First-principles data

MnZn15Ge16P32 (space group I-4) by r2SCAN => mean atomic volume 20.0 Å³/atom